bare Nb(110) surface, ordered monolayer of the carboxylic acid C5H10O2 (R-COOH → RCOO* + ½ H2, R = butyl), 3.72 molecules per nm², 2 per cell / optB88-vdW on rev-vdW-DF2 geometries (remark: this kind of calculation missed its lab check; such changes were mostly too negative; noisy by about 0.05 eV; a carboxylate has bent over, and binds through its carbon too) / change in work function on coating: -0.98 eV
amorphous oxide with a metal composition of In:Ga:Zn = 5:1:3, Zn atom (bonded to 4 O; 3.92 Å from the defect) at an O vacancy holding two H (charge 0; as two H on metals; the missing O was bonded to 2 In, 1 Ga and 1 Zn; nearest metals Zn at 2.1 Å, Ga at 2.1 Å, In at 2.2 Å, In at 2.3 Å and In at 3.4 Å) / DFT (r2SCAN) (remark: such values missed their lab check; a learned potential made the glass) / quadrupole coupling C_Q of ⁶⁷Zn: 18.3 MHz / field-gradient asymmetry η: 0.48
reaction TaH2(NH3)Cp2* → TaH2(NH2)Cp2* + H* on N-terminated ε-TaN(10-11) / RPBE//rev-vdW-DF2 (remark: an adsorbate's ring lies on the surface, and has nearly left its metal; the saddle is mainly another motion than the bond's breaking) / activation barrier from the adsorbed reactant: 1.34 eV
hydrolytic cleavage of the germanium–oxygen bond of the GeO2 model compound Ge(OH)3-OGe(OH)3 by H3O⁺ in aqueous acid, 2 further explicit waters, etchant at 1 mol/L, associative path / PBE0-D3(BJ)/SMD//B3LYP-D4 (remark: this method missed its lab check; in ωB97M-V/SMD it lies below a neighboring minimum, so is no barrier from that side; probably too high, as the hydronium must stay beside the bond) / Gibbs energy of the second transition state relative to the separated reactants (H transfer, 25 °C): 42.4 kJ/mol / Gibbs energy of the third transition state relative to the separated reactants (Ge-O breaks and H transfer, 25 °C): 39.4 kJ/mol
GaN(10-10), with one NH2 on each top Ga and one H on each top N, O atom (bonded to Mo; accepting an H bond from N; one of 2 alike) of intact adsorbed MoO2Cl2, coverage 1.01 per nm² / HSE06 ΔSCF on r²SCAN+rVV10 geometries (remark: not checked against measurements; less sure, as electrons probably drifted into a level that the hole pulls down) / core-level O 1s binding-energy shift (relative to O bonded to Mo in gaseous MoO2Cl2): -3.63 eV
amorphous oxide with a metal composition of In:Ga:Zn = 2:1:3, H atom (neighbours In at 1.80 Å (which has 4 O), Zn at 2.02 Å (4 O), Zn at 2.21 Å (4 O); nearest O at 2.39 and 2.64 Å) at an O vacancy with one H 3.7 Å away (charge +1; as H on metal; the missing O was bonded to 3 In and 2 Zn; the metals nearest to the vacant site are Zn at 2.2 Å, In at 2.2 Å, In at 2.3 Å, In at 2.5 Å and Zn at 2.5 Å) / LAK on r²SCAN geometries (remark: such values missed their lab check, which had only other elements; a learned potential made the glass) / quadrupole coupling C_Q of ²H: 0.057 MHz / field-gradient asymmetry η: 0.26
H3PO4-assisted hydrolysis of the Si–Si bond in the silicon cluster model SiH(SiH3)F-SiH3 in aqueous solution, 3 further explicit waters, etchant at 1 mol/L, associative path / ωB97M-V/C-PCM//B3LYP-D4 (remark: this method missed its lab check; in ωB97M-V/SMD it lies below a neighboring minimum, so is no barrier from that side) / Gibbs energy of the third transition state relative to the separated reactants (3 H transfers, 25 °C): 108.3 kJ/mol
rutile GeO2, F_O-N_O, charge +1, spin 1/2, about C2v symmetry, nucleus: Ge with 5 O at 1.86 to 1.88 Å and 1 N at 1.97 Å, 1.97 Å from the atom with the most spin / DD-PBE0 on HSE06 geometries / quadrupole coupling eQVzz/h of ⁷³Ge: -12.0 MHz / net spin on the atom (in its Voronoi cell): -0.007 electrons
reactant complex of the gas-phase abstraction Ni(tmeda)Cl2 + F → Ni(CH3N(CH2)CH2CH2N(CH3)CH3)Cl2 + HF, doublet; tmeda: tetramethylethylenediamine / PW6B95-D3(BJ)//ωB97X-D3(BJ) (remark: not checked against measurements; spin-contaminated) / enthalpy at 298 K relative to the separated reactants: -199.1 kJ/mol
the reaction RuCp2* → Ru(cyclo[CCHCHCHCH])(Cp)* + H* on Al-terminated RuAl(100) precovered with 16.1 H per nm², 1.61 nm² cell / harmonic transition-state theory on rev-vdW-DF2 (remark: this method missed its lab check on clean surfaces' barriers; the barrier may be too high, as the path starts above the reactants' lowest state; the barrier may be too low, as DFT didn't follow the whole path; any barrier to entering the layer is left out; may be too fast, as any rise to the separated fragments isn't counted) / log10 of the reaction probability per collision from the gas (300 °C, if the layer doesn't block it): 0.0
hydroxylated α-Al2O3(0001), with 15.3 bridging OH per nm², C atom (in a molecule with no bond to the surface; bonded to H, 2 C and Zr; one of 5 alike) of intact adsorbed ZrCp(NMe2)3, coverage 0.73 per nm² / PBEsol ΔSCF on r²SCAN+rVV10 geometries (remark: not checked against measurements) / core-level C 1s binding-energy shift (relative to C bonded to H, 2 C and Zr in gaseous ZrCp(NMe2)3): -0.99 eV
bare Pd(111), Cl atom (in Cl3Si; bonded to Si, and to Pd of the surface) of reacted SiCl4 (split into Cl3Si (on Pd) and Cl (on Pd)), coverage 0.95 per nm² / r²SCAN+rVV10 (remark: other products may be lower) / bond length Cl-Si: 2.20 Å / bond length Cl-Pd (to the surface): 2.60 Å / height above the adsorbate-free surface's top heavy atom: 2.5 Å
reaction Al(CH3CH(CH2)CH3)3* → Al(CH3CH(CH2)CH3)2* + CH3CH(CH2)CH3* on Al-terminated θ-CuAl2(001) precovered with 1.6 dmap per nm², 1.83 nm² cell, dmap: 1-dimethylamino-2-propoxide / harmonic transition-state theory on optB88-vdW//rev-vdW-DF2 (remark: the same calculation in rev-vdW-DF2 missed its lab check on clean surfaces' barriers; the surface itself rearranges; the layer rearranges into a higher form than its reference, and a lower one may exist; may be too fast, as any rise to the separated fragments isn't counted) / log10 of the reaction probability per collision from the gas (300 °C, if the layer doesn't block it): -0.1
SiO2 on the polar faces of GaN, Ga atom (bonded to 2 N at 1.95 to 1.98 Å and 1 Si at 2.44 Å; 2.3 Å from the defect's centre; 0.3 Å into the GaN from the interface at the Ga face (0001) of GaN) at an N vacancy (charge +1; 1.3 Å into the GaN from the interface at the Ga face (0001) of GaN) in a stack / hybrid DFT (HSE06) (remark: one small model of the interface; atoms move off their sites) / intrinsic-atomic-orbital (IAO) charge of Ga (ground state): 0.56 e
amorphous-phase Ga2O3, Ga atom (neighbours O at 1.88, 1.94, 1.96 and 2.11 Å; H at 1.59 Å; nearest metal Ga at 2.88 Å; 1.59 Å from the defect) at an O vacancy holding one H (charge -1; as H on metal; the missing O was bonded to 3 Ga; nearest metals Ga at 1.5 Å, Ga at 1.7 Å, Ga at 2.0 Å, Ga at 3.1 Å and Ga at 3.3 Å) / r²SCAN ΔSCF (remark: not checked against measurements; a learned potential made the glass; metals trap two of the electrons; without the cell's charged background, about 0.2 eV higher per unit of positive charge) / core-level Ga 2p binding-energy shift (relative to its element's mean in the defect-free film): -0.31 eV
AlN(10-10), with one OH on each top Al and one H on each top N, band of the symmetric Mo-O stretch of O bonded to Mo (one mode per cell) at the reacting site after the step O-H* + MoO2Cl2 → O-MoO2Cl* + HCl, 0.9 nm² cell / DFT (PBEsol) (remark: the product may have lower forms) / harmonic wavenumber: 990 cm-1
Mg diffusion along the Cu(111)/Ti(0001) coincidence interface, matched at 4:3 surface cells, rotated by 30°, Ti strained by -0.6% and -0.6% / DFT (r2SCAN) (remark: this method missed its lab check; an idealized interface) / migration barrier of the pair of substitutional Mg and a vacancy on Cu sites (along [-101]): 1.11 eV / migration barrier of the pair of substitutional Mg and a vacancy on Cu sites (along [1-21]): 1.11 eV
[Hf(C2H3NO2)(OH)4]²⁻(aq), octahedral, singlet, ligand bound by 1 O on N and 1 carbonyl O; ligand, in any protonation state: acetohydroxamate / ωB97M-V/SMD//B3LYP-D4 with 12 explicit outer waters / total intrinsic atomic orbital charge on the outer waters: -0.67 e
the gas-phase dissociative electron attachment e⁻ + Mn(NH2)(CO)3 → Mn(NH2)(CO)2⁻ + CO / r²SCAN-D4//ωB97X-D3(BJ) (remark: not checked against measurements; the double hybrid and the other functionals disagree; a ground state's spin is unsure) / thermochemical threshold energy at 0 K: 0.41 eV
freestanding (-111)-oriented monoclinic HfO2 (P21/c) thin film with a thickness of 6 cation layers, with 2 H2O taken up on each face, doped with 2 Gd for Hf and 1 O vacancy per 44 Å² cell, dopants in the second cation layer / r²SCAN on r²SCAN+rVV10 geometries (remark: not checked against measurements; sensitive to the arrangement of H) / change on doping in the vacuum-level step (face near the dopants minus far face): -0.35 eV
gas-phase dissociative ionization e⁻ + TeH(NEt2) → TeH + NEt2⁺ (rearranged) + 2 e⁻ / PBE0-D3(BJ)//ωB97X-D3(BJ) (remark: not checked against measurements) / thermochemical threshold energy at 0 K: 6.73 eV
amorphous oxide with a metal composition of In:Ga:Zn = 5:1:6, H atom (neighbours Zn at 1.73 Å (which has 3 O), In at 2.06 Å (5 O); nearest O at 2.51 and 2.67 Å) at an O vacancy holding one H (charge 0; as H on metal; the missing O was bonded to 2 In and 2 Zn; nearest metals Zn at 1.9 Å, In at 2.0 Å, In at 2.0 Å, Zn at 2.3 Å and Zn at 3.1 Å) / HSE06 on r²SCAN geometries (remark: a learned potential made the glass; it may ionize in a larger cell; this form is never the stable one in HSE06) / net s spin on the atom (in its PAW sphere): 0.023 electrons
monoclinic ZrO2, Hf_Zr-Ti_Zr, charge -1, spin 1/2, about C1 symmetry, nucleus: O with 2 Zr at 2.01 to 2.12 Å and 1 Ti at 2.05 Å, 2.05 Å from the atom with the most spin / PBEsol on HSE06 geometries / isotropic ¹⁷O hyperfine coupling a: 5.46 MHz / axial ¹⁷O hyperfine coupling b (A∥ = a + 2b): -1.46 MHz / quadrupole coupling eQVzz/h of ¹⁷O: 0.66 MHz / net spin on the atom (in its Voronoi cell): 0.016 electrons
bixbyite In2O3, Al_In-Mg_In, charge 0, spin 1/2, on the In site with 6 O at a mean 2.18 Å and the In site with 6 O at a mean 2.19 Å, about C1 symmetry, nucleus: Mg with 5 O at 2.01 to 2.28 Å, part of the defect, 2.6 Å from the atom with the most spin / PBEsol on HSE06 geometries (remark: a lower, rearranged state exists; the isotropic part lacks core polarization) / isotropic ²⁵Mg hyperfine coupling a: 2.15 MHz / axial ²⁵Mg hyperfine coupling b (A∥ = a + 2b): -0.10 MHz
3C-SiC(001)-2×1 with the rest of the surface covered by H, reaction SiH3* + H* → SiH2* + H2(g) (elimination from an adsorbed fragment; the group's H leaves with the other site's H) at the two atoms of one dimer (Si-SiH3 and Si-H), 1.52 nm² cell / transition-state theory on rev-vdW-DF2//r²SCAN+rVV10 (remark: not checked against measurements) / log10 of the rate constant of crossing the barrier in s⁻¹ (1100 °C): 3.8 / log10 of the rate constant of crossing the barrier in s⁻¹ (1350 °C): 5.3 / log10 of the rate constant of crossing the barrier in s⁻¹ (1600 °C): 6.4
zinc blende BN, C_N-Mg_B, charge +1, spin 1/2, about C1 symmetry, nucleus: B with 4 N at 1.53 to 1.56 Å, 1.53 Å from the atom with the most spin, mean of 2 alike / hybrid DFT (HSE06) (remark: probably depends on the cell's size) / quadrupole coupling eQVzz/h of ¹¹B: -0.30 MHz / field-gradient asymmetry η: 0.86 / net spin on the atom (in its Voronoi cell): -0.003 electrons / net s spin on the atom (in its PAW sphere): -0.003 electrons / net p spin on the atom (in its PAW sphere): -0.005 electrons
SiH3N(C(CH3)(NCH3))(CH3)* → SiH2N(C(CH3)(NCH3))(CH3)* + H* over ScSi(010), Sc/Si termination, axes c < a < b / RPBE//rev-vdW-DF2 (remark: not checked against measurements) / reaction energy (each species adsorbed separately): -0.25 eV
HBr adsorbed on bare amorphous HfO2, coverage 0.84 per nm², reacted: split into Br (on Hf) and H (on O), 1 Br-H bond opened / ωB97M-V//r²SCAN+rVV10 (remark: not checked against measurements; one small patch, and a learned potential made the glass; other products may be lower) / reactive adsorption energy from the gas (negative if exothermic): -2.85 eV
zircon-type ZrSiO4, N_O center, charge +3, spin 1, about C1 symmetry, nucleus: Si with 4 O at 1.58 to 1.77 Å, 2.41 Å from the atom with the most spin / r²SCAN on HSE06 geometries (remark: this charge is never the stable one; a lower, rearranged state exists; the isotropic part lacks core polarization) / isotropic ²⁹Si hyperfine coupling a: -23.1 MHz / axial ²⁹Si hyperfine coupling b (A∥ = a + 2b): -2.37 MHz
Ru (P63/mmc, No. 194), pair of substitutional aluminum (replacing ruthenium) and interstitial boron atoms, 96-site supercell, 4.51 Å apart, sharing 1 host neighbour, B beside 6 Ru / DFT (r2SCAN) / change in the relaxation volume on pairing: -0.3 Å³ / largest displacement of a host atom: 0.14 Å / Bader charge of Al: 2.02 e / shortest Al-Ru distance: 2.58 Å / displacement of Al off the lattice site: 0.07 Å / Bader charge of B: -0.02 e
amorphous oxide of In and Ga in the atomic ratio 1:2, O atom (bonded to 3 Ga; 3.08 Å from the defect) at an O vacancy (charge +2; the missing O was bonded to 1 In and 2 Ga; nearest metals In at 2.4 Å, Ga at 2.5 Å, Ga at 2.6 Å, Ga at 2.8 Å and Ga at 3.2 Å) / DFT (r2SCAN) (remark: such values missed their lab check; a learned potential made the glass; includes a lasting rearrangement of the glass) / quadrupole coupling C_Q of ¹⁷O: 5.77 MHz / field-gradient asymmetry η: 0.18
a-Si:H with 10 at.% H (H12Si108 model), reaction Si-H + CH3OH → Si-OCH3 + H2 of one molecule with one Si-H bond, at one 1.49 Å bond picked as typical, with the attacked Si bonded to 1 H and 3 Si, and the leaving H to 1 Si / r²SCAN on r²SCAN+rVV10 geometries (remark: the same calculation in r2SCAN+rVV10 missed its lab check on reaction energies; a learned potential made the glass; some cells of the glass have a lower form) / reaction energy (from the free gas and the empty glass, with the by-product removed to the gas, negative if favourable): 0.22 eV